Q: What does r2SCAN+rVV10 give for C12H12N2O2S2 (P-1)?
A: The average partial charge on carbon by Bader partitioning is 0.31 e, the average partial charge on hydrogen by Bader partitioning is 0.07 e, the average partial charge on oxygen by Bader partitioning is -1.20 e, the average partial charge on nitrogen by Bader partitioning is -1.29 e and the average partial charge on sulfur by Bader partitioning is 0.20 e.

Q: What does DFT (r2SCAN) give for AlCu7Se8 (C2)?
A: The average partial charge on copper by Bader partitioning is 0.49 e, the average partial charge on aluminum by Bader partitioning is 2.19 e and the average partial charge on selenium by Bader partitioning is -0.71 e.

Q: What does DFT (r2SCAN) give for PbZn2B2O6 (Pccn)?
A: The average partial charge on lead by Bader partitioning is 1.44 e, the average partial charge on zinc by Bader partitioning is 1.36 e, the average partial charge on boron by Bader partitioning is 2.41 e and the average partial charge on oxygen by Bader partitioning is -1.50 e.

Task: estimate the DFT (r2SCAN) result for SnRh5 (Cmmm).
Answer: average partial charge on rhodium by Bader partitioning -0.18 e and average partial charge on tin by Bader partitioning 0.90 e

Task: estimate the DFT (r2SCAN) result for NbCo4Al5 (P4/mmm).
Answer: average partial charge on niobium by Bader partitioning 0.04 e, average partial charge on cobalt by Bader partitioning -2.12 e and average partial charge on aluminum by Bader partitioning 1.69 e

Task: estimate the DFT (r2SCAN) result for Ca2Ru2BP2 (C2/m).
Answer: average partial charge on calcium by Bader partitioning 1.43 e, average partial charge on ruthenium by Bader partitioning -0.45 e, average partial charge on boron by Bader partitioning -0.29 e and average partial charge on phosphorus by Bader partitioning -0.84 e

Task: estimate the DFT (r2SCAN) result for Cu3PdCa2P4 (P-4m2).
Answer: average partial charge on calcium by Bader partitioning 1.43 e, average partial charge on palladium by Bader partitioning -0.32 e, average partial charge on copper by Bader partitioning 0.13 e and average partial charge on phosphorus by Bader partitioning -0.74 e

Task: estimate the DFT (r2SCAN) result for Al3PtCa2 (P6_3/mmc).
Answer: average partial charge on calcium by Bader partitioning 1.31 e, average partial charge on platinum by Bader partitioning -3.56 e and average partial charge on aluminum by Bader partitioning 0.31 e

Task: estimate the r2SCAN+rVV10 result for defect chalcopyrite zinc aluminum telluride.
Answer: average partial charge on zinc by Bader partitioning 0.59 e, average partial charge on aluminum by Bader partitioning 1.99 e and average partial charge on tellurium by Bader partitioning -1.14 e

Task: estimate the DFT (r2SCAN) result for Bi2DyO4I (P4/mmm).
Answer: average partial charge on dysprosium by Bader partitioning 2.25 e, average partial charge on bismuth by Bader partitioning 1.83 e, average partial charge on oxygen by Bader partitioning -1.32 e and average partial charge on iodine by Bader partitioning -0.65 e

Q: What does DFT (r2SCAN) give for AlAuZr2 (Pmmm)?
A: The average partial charge on zirconium by Bader partitioning is 1.09 e, the average partial charge on gold by Bader partitioning is -1.90 e and the average partial charge on aluminum by Bader partitioning is -0.29 e.

Task: estimate the r2SCAN+rVV10 result for In2CuAgSe4 (I-4).
Answer: average partial charge on silver by Bader partitioning 0.30 e, average partial charge on copper by Bader partitioning 0.43 e, average partial charge on indium by Bader partitioning 1.12 e and average partial charge on selenium by Bader partitioning -0.74 e

Q: What does r2SCAN+rVV10 give for C12H14CuN4O4 (P2_1)?
A: The average partial charge on copper by Bader partitioning is 1.16 e, the average partial charge on carbon by Bader partitioning is 0.65 e, the average partial charge on oxygen by Bader partitioning is -1.25 e, the average partial charge on nitrogen by Bader partitioning is -1.31 e and the average partial charge on hydrogen by Bader partitioning is 0.09 e.

Q: What does r2SCAN+rVV10 give for NaBr7 (P-1)?
A: The average partial charge on sodium by Bader partitioning is 0.89 e and the average partial charge on bromine by Bader partitioning is -0.13 e.

Task: estimate the DFT (r2SCAN) result for Al2GaNi9 (P4/mmm).
Answer: average partial charge on nickel by Bader partitioning -0.51 e, average partial charge on gallium by Bader partitioning 0.46 e and average partial charge on aluminum by Bader partitioning 2.05 e

Task: estimate the r2SCAN+rVV10 result for InSbSe2 (R-3m).
Answer: average partial charge on indium by Bader partitioning 0.69 e, average partial charge on antimony by Bader partitioning 0.89 e and average partial charge on selenium by Bader partitioning -0.79 e